a-Al2O3 (7.2 OH/nm²), reaction C6H6N* + H* → aniline at a full inhibitor layer of aniline (bound by aniline + OH* → C6H6N* + H2O; 4.5 per nm²), cell footprint 1.11 nm² by transition-state theory on HSE06-D3(BJ)//r2SCAN+rVV10 (remark: r2SCAN+rVV10 missed its lab check on layers' densities and losses; one patch of a glass that a learned potential made; the slab has a lower form) => Arrhenius activation energy of the forward reaction (250 °C) 0.15 eV, log10 of the rate constant of the forward reaction in s⁻¹ (250 °C) 11.3, log10 of the reverse rate constant in s⁻¹ (250 °C) 6.5, Arrhenius activation energy of desorption of the gaseous product (250 °C) 1.54 eV, log10 of the rate constant of desorption of the gaseous product in s⁻¹ (250 °C) 3.9
a-HfO2 (6.7 OH/nm²), reaction C6H12BO3* + H* → C6H13BO3 at a full inhibitor layer of pinacolborane (bound by HBpin + H* → BC6H12O2* + H2; 3.3 per nm²), cell footprint 1.19 nm² by transition-state theory on r2SCAN+rVV10 (remark: this method missed its lab check on layers' densities and losses; one patch of a glass that a learned potential made) => Arrhenius activation energy of the forward reaction (250 °C) 1.17 eV, log10 of the prefactor of the forward reaction in s⁻¹ (250 °C) 13.0, log10 of the rate constant of the forward reaction in s⁻¹ (250 °C) 1.7, log10 of the reverse rate constant in s⁻¹ (250 °C) 9.0, Arrhenius activation energy of desorption of the gaseous product (250 °C) 1.42 eV, log10 of the prefactor of desorption of the gaseous product in s⁻¹ (250 °C) 18.7
a-SiO2 (4.1 OH/nm²), reaction C6H15OSi* + H* → C6H16OSi at a full inhibitor layer of (tert-butyl)(dimethylamino)dimethylsilane (bound by SiMe2(tBu)(NMe2) + H* → SiC6H15* + C2H7N; 2.1 per nm²), cell footprint 1.45 nm² by transition-state theory on HSE06-D3(BJ)//r2SCAN+rVV10 (remark: r2SCAN+rVV10 missed its lab check on layers' densities and losses; one patch of a glass that a learned potential made; the products lie above the transition state; the slab has a lower form) => Arrhenius activation energy of the forward reaction (250 °C) 1.37 eV, log10 of the rate constant of the forward reaction in s⁻¹ (250 °C) -0.3